First-principles data

Li2ZnSiS4 [I-4], (100) surface, 8.3 Å film; hybrid DFT (HSE06); calculated energy band gap 4.1 eV; vs expt.: bulk Li2ZnSiS4 (orthorhombic): band gap = 3.9 eV
monoclinic Mg-Zr-Co-Ru compound Mg2Zr6Co3Ru5 [#6]; SOGGA (remark: doubtful: it includes the strain energy of another functional's geometry); formation energy per atom -0.4 eV/atom